| Compound | Symmetry | System | Method | Remark | Result |
|---|---|---|---|---|---|
| CdCoF4 | Cmmm | spins alternating (010) planes | HSE03 | - | calculated bandgap 3.3 eV |
| PbSnSSe | Pm, #6 | uniaxial strain ε = -0.75% along [010] | rev-vdW-DF2 | - | effective mass of electrons 0.21 m_e |
| ZrHfCN | P3m1, #156 | - | PET-OMat-S (machine-learned potential) | - | elastic stiffness coefficient c44 117.0 GPa; isotropic Poisson ratio (VRH) 0.240; polycrystalline longitudinal sound velocity 6.517 km/s; polycrystalline shear wave velocity 3.812 km/s; Debye characteristic temperature from elastic data 543.9 K |
| AlCr2VO6 | R3, #146 | ε_biax = +2% in the (0001) plane, all other strains zero | PBE | not the ground state | mean nearest-neighbour distance 1.972 Å; shortest Cr–X distance (X in the first shell) 2.007 Å; maximum first-shell bond length around chromium 2.067 Å |
| ordered Sn0.5Si0.5O2 | Cmmm, #65 | at the lattice parameters of SnGeO4 | rev-vdW-DF2 | - | calculated bandgap 0.7 eV |
| Nb3Ti2CN4 | Immm, #71 | - | WC | - | N(E) within ~0.2 eV of E_F 0.422 states/eV per atom |
| Zn4HgTe5 | Imm2 | - | GLLB-SC | - | calculated bandgap 1.0 eV |
| TaVO5 | P21/m | -3% biaxial strain in the (010) plane | r2SCAN | doubtful | effective mass of electrons 3.68 m_e |